First-principles data

gaseous Ru(CO), name: carbonylruthenium | ωB97M-V without VV10//ωB97X-D3(BJ) | dipole moment: 3.98 D
gaseous W(C9H14Si)(CO)3 (C9H14Si has SMILES C[Si](C)(C)c1ccccc1), from the crystal with space group P-1, 2 formula units per primitive cell, hypothetical packing copied from the Mo analogue | rev-vdW-DF2 | dipole moment: 6.44 D | mean W-C bond length: 2.227 Å
gaseous Mg(dmap)2, dmap: 1-dimethylamino-2-propoxo | PBE0-D3(BJ) | dipole moment: 4.11 D | HOMO energy: -6.13 eV | computed HOMO-LUMO gap: 5.74 eV | zero-point energy: 905.1 kJ/mol | standard entropy at 298 K: 568 J/(mol K) | harmonic wavenumber of the strongest infrared band: 3003 cm-1
gaseous Si(NH2)(NMe2)2, name: amidobis(dimethylamido)silicon | ωB97M-V without VV10//ωB97X-D3(BJ) | dipole moment: 0.73 D
potassium–strontium neutral-atom pair in isolation, μ < 0 if Sr is δ−, lowest-energy electronic solution found | scalar-relativistic r2SCAN | dipole moment (2 Å apart): -1.47 D | dipole moment (2.2 Å apart): -1.86 D | dipole moment (2.4 Å apart): -2.55 D | dipole moment (2.6 Å apart): -3.02 D | dipole moment (2.8 Å apart): -3.30 D | dipole moment (3 Å apart): -3.49 D
gaseous CH3CH(CH3)NC(CH3)NC(CH3)CH3 | PBE0-D3(BJ) | dipole moment: 3.21 D | HOMO energy: -6.60 eV | computed HOMO-LUMO gap: 6.23 eV | zero-point energy: 604.9 kJ/mol | standard entropy at 298 K: 463 J/(mol K)
sodium–germanium neutral-atom pair in isolation, μ < 0 if Ge is δ−, lowest-energy electronic solution found | scalar-relativistic r2SCAN | dipole moment (1 Å apart): -4.31 D | dipole moment (1.1 Å apart): -4.48 D | dipole moment (1.2 Å apart): -4.60 D | dipole moment (1.3 Å apart): -1.18 D | dipole moment (1.4 Å apart): -1.64 D | dipole moment (1.5 Å apart): -2.23 D
gaseous Si(OCH3)4 | ωB97X-D3(BJ) | dipole moment: 0.01 D
gaseous Al(N(CH3)2)2I | ωB97X-D3(BJ) | dipole moment: 2.30 D
gaseous As(tBu)Cl2, name: (tert-butyl)dichloroarsine | ωB97M-V without VV10//ωB97X-D3(BJ) | dipole moment: 2.97 D
gaseous [ZnCl(SH)]2 | PBE0-D3(BJ) | dipole moment: 1.21 D | HOMO energy: -8.24 eV | computed HOMO-LUMO gap: 6.55 eV | zero-point energy: 58.8 kJ/mol | standard entropy at 298 K: 435 J/(mol K) | harmonic wavenumber of the strongest infrared band: 415 cm-1
gaseous Ta(NH2NH)F4 | ωB97X-D3(BJ) | dipole moment: 6.50 D
gaseous Mo(C2H4)(CO), name: carbonyl(ethylene)molybdenum | ωB97M-V without VV10//ωB97X-D3(BJ) (remark: a ground state's spin is unsure) | dipole moment: 0.30 D
gaseous GeF4(NH3), name: amminetetrafluorogermanium | ωB97M-V without VV10//ωB97X-D3(BJ) | dipole moment: 6.46 D
gaseous Mo(C10H9)(allyl)(CO)2 (C10H9 has SMILES Cc1cc2cccc[c-]2c1), from the crystal with space group P21/c, 4 formula units per primitive cell | rev-vdW-DF2 | dipole moment: 4.52 D | mean Mo-C bond length: 2.268 Å
gaseous IrH(PF3)4 | PBE0-D3(BJ) | dipole moment: 0.45 D | HOMO energy: -7.84 eV | computed HOMO-LUMO gap: 7.06 eV | zero-point energy: 134.9 kJ/mol | standard entropy at 298 K: 626 J/(mol K)